rev-vdW-DF2//r²SCAN+rVV10 run on amorphous Al2O3 with 7.2 OH/nm², reaction Mo(CO)6 → Mo(CO)5* + CO at a full inhibitor layer of acetic acid (bound by AcOH + OH* → C2H3O2* + H2O; 5.4 per nm²), in-plane cell area 1.11 nm² (remark: not checked against measurements; a surface atom is drawn up, over an unknown barrier; one patch of a glass that a learned potential made; the reference layer relaxed to a lower form; the slab has a lower form) finished: energy of the adsorbed products relative to the separated reactants = 1.34 eV, E(separated products) − E(separated reactants) = 1.50 eV
PBE0-D3(BJ) run on gas-phase reaction Si(NMe2)3(acac) → Si(NMe2)3 + acac, acac: acetylacetonato finished: shortest Si-O bond to the ligand that leaves, measured in the reactant before dissociation = 1.676 Å, upper end of the range of Si–O distances to the leaving ligand in the optimized reactant structure = 5.540 Å, total Wiberg-Mayer bond index to the leaving ligand = 0.66, relaxed force constant of the breaking bond = 352 N/m, Bader fragment charge of the leaving ligand before dissociation = -0.85 e, electronic dissociation energy to unrelaxed fragments = 473 kJ mol⁻¹
ωB97M-V//ωB97X-D3(BJ) run on gaseous Ni(EtCp)⁻, anion of: (ethylcyclopentadienyl)nickel (remark: a ground state's spin is unsure) finished: ground-state multiplicity = 3
transition-state theory with Eckart tunneling on CCSD(T)//ωB97X-D3(BJ) run on the gas-phase oxidative addition Co(CH2CHCH2)(CO)2 + NH3 → CoH(CH2CHCH2)(NH2)(CO)2 (remark: the same calculation in ωB97M-V missed its lab check on rates; a large T1 diagnostic; may be far slower at low pressure; its basis overbinds saddles with such heavy atoms, so the barrier is probably too low) finished: log₁₀[k∞(100 °C)/(cm³ molec⁻¹ s⁻¹)] = -31.4, log₁₀[k∞(200 °C)/(cm³ molec⁻¹ s⁻¹)] = -27.6, log₁₀[k∞(300 °C)/(cm³ molec⁻¹ s⁻¹)] = -25.1, log₁₀[k∞(400 °C)/(cm³ molec⁻¹ s⁻¹)] = -23.3
DFT (r2SCAN) run on indium gallium zinc oxide (InGaZnO4) [P2/m, #10], selenium atom occupying an oxygen lattice site, q = 0 defect on the O lattice site whose nearest neighbours are 1 Ga (1.94 Å) and 3 In (2.21–2.23 Å), Ga/Zn row-ordered structure (remark: such values missed their lab check) finished: initial-state O 1s BE shift vs. pristine bulk (one atom, 5.2 Å from defect center) = -0.21 eV, ΔEB(O 1s) relative to the perfect crystal (initial state, mean of 3 atoms 5.3 Å from the defect centre) = -0.19 eV
transition-state theory on r²SCAN+rVV10 run on Si(100)-(2×1) with H-Si-Si-H surface dimers (one H per dimer atom), reaction Si-H* + Hf(NMe2)4 → Si-Hf(NMe2)3* + HNMe2 (Hf(NMe2)4 = tetrakis(dimethylamido)hafnium) at a full inhibitor layer of butylphosphonic acid (bound by BuPO3H2 + H* → PC4H10O3* + H2; 5.1 per nm²), 1.18 nm² slab cell, gas phase at 10 Pa (remark: not checked against measurements; a surface atom is drawn up, over an unknown barrier; from a constrained structure, not a true saddle; its electronic state is in doubt; other bonds change too; with estimated vibrations) finished: log10 of the prefactor of the reaction from the adsorbed state in s⁻¹ at 250 °C = 9.9, log10 of the first-order rate constant for reaction of the adsorbed species, in s⁻¹, at 250 °C = -52.8
HSE06 ΔSCF run on structural model 2 of SiO2 on (110)-oriented Si, Si atom (bonded to 4 O at 1.60 to 1.62 Å; 4.6 Å into the amorphous SiO2 from the interface) in a stack (remark: atoms' shifts narrowly missed their lab check; one small model of the interface; the frozen core made Si's shifts 12% too large in test molecules; includes this model's interface dipole) finished: core-level shift (CLS) of Si 2p from its mean binding energy at interior sites of the silicon layer = 3.98 eV
transition-state theory on r²SCAN+rVV10 run on m-ZrO2(-111) hydroxylated with 4.5 bridging OH nm⁻², reaction [C2H5O]* + HfCl4 → Cl* + [C2H5O]HfCl3* at a full inhibitor layer of ethanol (bound by EtOH + OH* → C2H5O* + H2O; 4.5 per nm²), 1.33 nm² slab cell, gas phase at 10 Pa (remark: not checked against measurements; from a constrained structure, not a true saddle; in the adsorbed product the ligand only bridges to the surface; other bonds change too; the separated products may be too high; with estimated vibrations) finished: log10 of the site-normalised net rate (s⁻¹) at 150 °C, parallel reactions not considered = 4.1, log10 of the site-normalised net rate (s⁻¹) at 250 °C, parallel reactions not considered = 3.8, log10 of the site-normalised net rate (s⁻¹) at 350 °C, parallel reactions not considered = 3.3
DFT (r2SCAN) run on W at the coincidence interface of Mo(001) with TiN(001), one solute atom per 0.79 nm², matched at 8:9 surface cells, rotated by 45°, TiN strained by -0.7% and -0.7% (remark: not checked against measurements; an idealized interface, with no sites tried inside the TiN) finished: fracture-surface segregation energy of a solute in Mo, from a bulk substitutional site to the Mo fracture surface, negative if bound = 0.02 eV
optB88-vdW//rev-vdW-DF2 run on Al(acac)Cl adsorbed on Al/Ni-terminated NiAl(110), acac: acetylacetonate (remark: the same calculation in rev-vdW-DF2 missed its lab check) finished: E_form (ref. Al(s), CH4(g), H2O(g), HCl(g), H2(g)) = 0.56 eV
RPBE//PBE0-D3(BJ) run on gas-phase reaction Al(CH3CH(CH3)O)Cl2 → Al(CH3CHO)Cl2 + CH3 (remark: not checked against measurements) finished: enthalpy change for the reaction at 298 K = 307.6 kJ mol⁻¹
B2GP-PLYP-D3(BJ)//ωB97X-D3(BJ) run on gas-phase dissociative electron attachment e⁻ + RhMeCl2 → RhCl2⁻ + CH3 (remark: not checked against measurements; a ground state's spin is unsure) finished: thermodynamic energy threshold E_thr at 0 K = -1.44 eV
r²SCAN+rVV10 run on bare Cu(110) following nitrogen adsorption, 8.4 × 10¹⁴ cm⁻² N added, removal of one surface atom as Cu(g), 0.72 nm² slab cell (remark: not checked against measurements; a rebuilt layer, which a real surface needn't reach; an upper bound) finished: removal energy at the easiest site found, with any ligands taken from the surface = 4.09 eV
RPBE//rev-vdW-DF2 run on the reaction Ta(N(CH3)2)(NH3)* → Ta(N(CH3)2)(NH2)* + H* on N-terminated ε-TaN(10-11) (remark: this method puts whole depositions too far uphill) finished: ΔE_rxn (species adsorbed separately) = -1.13 eV
optB86b-vdW run on MoSe2 monolayer on a polar CuBiP2Se6 monolayer, 2×2/1×1 stack, matching strain applied to the polar layer, its Cu-free side facing MoSe2 and its polarization P pointing away (remark: not checked against measurements) finished: interlayer binding energy = 20.12 meV/Å², interlayer separation measured between the facing planes of atoms = 3.360 Å, electrostatic potential jump across the slab, top minus bottom vacuum = -0.344 V
hybrid DFT (HSE06) run on monoclinic hafnium dioxide, nitrogen atom occupying an oxygen lattice site, O site with 3 Hf ligands, mean bond length 2.08 Å, net spin moment 1 μB when the charge is 0 and 0 μB when it is -1, metastable geometry at charge -1 (remark: one charge is never the lowest (negative U)) finished: mass-weighted displacement ΔQ between charge states 0 and -1 = 2.81 amu^½ Å, maximum atomic displacement between charge states 0 and -1 = 0.13 Å